Calculated properties

With r2SCAN, we obtain for cleavage through a sheet of Pt on Ru sites in the (0001) plane of Ru [P63/mmc] (3.95 Pt per nm² or 1 per 4 primitive cells of the plane, neutral cell, cut between atomic planes 2.13 Å apart, with Pt on the relaxed surface after cleaving) a q_Bader(Pt) of -0.57 e, a shortest platinum-ruthenium distance of 2.687 Å and a vertical position of Pt with respect to the outermost host atom (positive outward) of 0.13 Å.